Calculations on the reaction Al(Me-amd)(CH3)2* → Al(CH3)2* + Me-amd* on Al-terminated NiAl(100) (Me-amd: N,N'-dimethylacetamidinate) with rev-vdW-DF2 (remark: the barrier may be far too high, as the path may not begin at the reactant's lowest pose) yield a r(Al···N) of the scissile bond in the transition structure of 2.75 angstrom, a ν‡ (magnitude of the imaginary frequency, fixed slab) of 41 1/cm and an E_ZPE(TS) − E_ZPE(IS) of 0.03 eV.